formula & symmetry & case & theory & result \\
\hline
bismuth sulfobromide & P2$_1$/m & isolated sheet, 1 layer & rVV10 & electron affinity 5.11 eV \\
ScAu$_2$Si & Cmcm & (0 0 1) surface, 6.9 Å film & HSE & density of states within about 0.2 eV of the Fermi level 0.453 states/eV per atom \\
Ca$_2$Au$_3$Ga$_4$Al & P-4m2 & neutral oxygen at an interstitial site, 30-atom cell & r²SCAN & largest shift of a host atom 0.351 Å \\
Sc$_2$Mn$_3$Ge & P6$_3$/mmc & (10-10) surface, 4.2 Å film & GGA-PBEsol & net magnetic moment 0.87 μB/atom \\